Computed values

Q: What does r2SCAN+U give for Ca3CoIrO6 [C2/c]?
A: The elastic constant (C44) is 44.3 GPa, the elastic constant (C55) is 69.0 GPa, the elastic constant (C66) is 32.9 GPa, the elastic constant (C15) is 17.9 GPa, the elastic constant (C25) is -17.2 GPa and the elastic constant (C35) is 10.8 GPa.